compound, method, remark, thermochemical threshold energy at 0 K [eV]
the gas-phase dissociative ionization e⁻ + Zr(OMe)3(SMe) → Zr(OMe)2(SMe) + OCH3⁺ (rearranged) + 2 e⁻, r2SCAN-D4//ωB97X-D3(BJ), not checked against measurements, 12.13